BaSr2TeO6 in #148 by r²SCAN → calculated VBM–CBM gap 3.95 eV [observed: BaSr2TeO6 (phase not stated): optical gap 5.16 eV (powder, doped with Dy3+, x = 0.02, diffuse reflectance Tauc plot)]